polar Pca2₁ phase of HfO2 with 6.25 cat.% Gd and compensating vacancies on 1.56% of O sites, stress-free, one SQS (Hf30Gd2O63), homogeneous switching, polar layers become spacers and spacers become polar | r2SCAN+rVV10 (remark: not checked against measurements) | end-point energy difference of the switching path (final minus initial) at fixed dopant arrangement 18.8 meV per formula unit | half the switched polarization along c 49.4 μC cm⁻²
polar orthorhombic (Pca21) ZrO2 with Sc on 12.5% of the cation sites and Nb on 12.5% of the cation sites, stress-free, one quasi-random Zr24Sc4Nb4O64 cell, uniform polarization reversal with the polar and spacer layers swapping roles | DFT-r2SCAN (remark: not checked against measurements) | end-point energy difference of the switching path (final minus initial) at fixed dopant arrangement 3.1 meV per formula unit | half the switched polarization along c 51.6 μC cm⁻²
Sc- and Ta-codoped o-ZrO2 (Pca2₁), Sc at 6.25% and Ta at 6.25% of the cation sublattice, stress-free, one SQS (Zr28Sc2Ta2O64), homogeneous switching, polar layers become spacers and spacers become polar | DFT-PBEsol (remark: not checked against measurements) | end-point energy difference of the switching path (final minus initial) at fixed dopant arrangement 1.1 meV per formula unit | half the switched polarization along c 54.6 μC cm⁻²
polar Pca2₁ phase of HfO2 with 18.8 cat.% Al and compensating vacancies on 4.69% of O sites, stress-free, one SQS (Hf26Al6O61), homogeneous switching, polar layers become spacers and spacers become polar | DFT-PBEsol (remark: not checked against measurements; the polar phase is strongly distorted) | end-point energy difference of the switching path (final minus initial) at fixed dopant arrangement 7.2 meV per formula unit | half the switched polarization along c 28.5 μC cm⁻²
Pca2₁ HfO2 with 6.25% Ce on the cation sites, (001)-oriented film at +2% epitaxial strain, biaxial, one Hf30Ce2O64 special quasirandom structure, uniform switching in which polar layers become spacers and vice versa | r2SCAN+rVV10 (remark: not checked against measurements) | end-point energy difference of the switching path (final minus initial) at fixed dopant arrangement 0.0 meV per formula unit | half the switched polarization along c 44.4 μC cm⁻²
polar Pca2₁ phase of Hf0.5Zr0.5O2 with 6.25 cat.% Gd and compensating vacancies on 1.56% of O sites, (111)-oriented film at +2% epitaxial strain, biaxial, one Hf15Zr15Gd2O63 special quasirandom structure, uniform switching in which polar layers become spacers and vice versa | DFT (LDA) (remark: not checked against measurements) | end-point energy difference of the switching path (final minus initial) at fixed dopant arrangement 13.3 meV per formula unit | half the switched polarization along c 44.9 μC cm⁻²
Pca2₁ Hf0.5Zr0.5O2 with 6.25% Ti on the cation sites, (001)-oriented film at +2% epitaxial strain, biaxial, one Hf15Zr15Ti2O64 special quasirandom structure, uniform switching in which polar layers become spacers and vice versa | r2SCAN+rVV10 (remark: not checked against measurements) | end-point energy difference of the switching path (final minus initial) at fixed dopant arrangement -0.2 meV per formula unit | half the switched polarization along c 42.6 μC cm⁻²
Pca2₁ Hf0.5Zr0.5O2 with 6.25% Ge on the cation sites, (001)-oriented film at +2% epitaxial strain, biaxial, one Hf15Zr15Ge2O64 special quasirandom structure, uniform switching in which polar layers become spacers and vice versa | r2SCAN+rVV10 (remark: not checked against measurements) | end-point energy difference of the switching path (final minus initial) at fixed dopant arrangement -0.3 meV per formula unit | half the switched polarization along c 35.1 μC cm⁻²
polar Pca2₁ phase of HfO2 with 3.12 cat.% Ca and compensating vacancies on 1.56% of O sites, (001)-oriented film at +2% epitaxial strain, biaxial, one Hf31CaO63 special quasirandom structure, uniform switching in which polar layers become spacers and vice versa | r2SCAN+rVV10 (remark: not checked against measurements) | end-point energy difference of the switching path (final minus initial) at fixed dopant arrangement 10.3 meV per formula unit | half the switched polarization along c 43.3 μC cm⁻²
HfO2 in the polar orthorhombic Pca2_1 structure with Gd replacing 3.12% and Sc replacing 3.12% of the cations, charge-balanced by vacancies on 1.56% of the O sites, stress-free, one SQS (Hf30GdScO63), homogeneous switching, polar layers become spacers and spacers become polar | DFT-PBEsol (remark: not checked against measurements) | end-point energy difference of the switching path (final minus initial) at fixed dopant arrangement 18.8 meV per formula unit | half the switched polarization along c 50.9 μC cm⁻²
orthorhombic (oIII, Pca2_1) Hf0.75Zr0.25O2 with 3.12% of its oxygen sites left vacant without charge compensation, stress-free, one SQS (Hf24Zr8O62), homogeneous switching, polar layers become spacers and spacers become polar | DFT-PBEsol (remark: not checked against measurements; an electronic state is unsure) | end-point energy difference of the switching path (final minus initial) at fixed dopant arrangement 15.7 meV per formula unit
polar Pca2₁ phase of HfO2 with 9.38 cat.% Ba and compensating vacancies on 4.69% of O sites, stress-free, one SQS (Hf29Ba3O61), homogeneous switching, polar layers become spacers and spacers become polar | DFT-PBEsol (remark: not checked against measurements; a more distorted form of the stress-free polar phase is lower; includes an atom's hop to another site) | end-point energy difference of the switching path (final minus initial) at fixed dopant arrangement 8.1 meV per formula unit | half the switched polarization along c 41.4 μC cm⁻²
polar orthorhombic (Pca21) Hf0.5Zr0.5O2 with Mg on 3.12% of the cation sites and compensating vacancies on 1.56% of the O sites, (001) film at +2% biaxial strain, one quasi-random Zr16Hf15MgO63 cell, uniform polarization reversal through the tetragonal structure | DFT (LDA) (remark: not checked against measurements; the tetragonal structure is no minimum here, so the path may pass by others) | end-point energy difference of the switching path (final minus initial) at fixed dopant arrangement 8.8 meV per formula unit | half the switched polarization along c 46.6 μC cm⁻²
Pca2₁ Hf0.5Zr0.5O2 with 6.25% Ce on the cation sites, stress-free, one SQS (Hf15Zr15Ce2O64), homogeneous switching, polar layers become spacers and spacers become polar | r2SCAN+rVV10 (remark: not checked against measurements) | end-point energy difference of the switching path (final minus initial) at fixed dopant arrangement -0.3 meV per formula unit | half the switched polarization along c 51.5 μC cm⁻²
polar Pca2₁ phase of Hf0.5Zr0.5O2 with 3.12 cat.% Mg and compensating vacancies on 1.56% of O sites, stress-free, one SQS (Zr16Hf15MgO63), homogeneous switching, polar layers become spacers and spacers become polar | r2SCAN+rVV10 (remark: not checked against measurements) | end-point energy difference of the switching path (final minus initial) at fixed dopant arrangement 17.7 meV per formula unit | half the switched polarization along c 50.6 μC cm⁻²
polar orthorhombic (Pca21) Hf0.5Zr0.5O2 with Ce on 6.25% of the cation sites, (001) film at +2% biaxial strain, one quasi-random Hf15Zr15Ce2O64 cell, uniform polarization reversal through the tetragonal structure | DFT-r2SCAN (remark: not checked against measurements; the tetragonal structure is no minimum here, so the path may pass by others) | end-point energy difference of the switching path (final minus initial) at fixed dopant arrangement 3.0 meV per formula unit | half the switched polarization along c 40.8 μC cm⁻²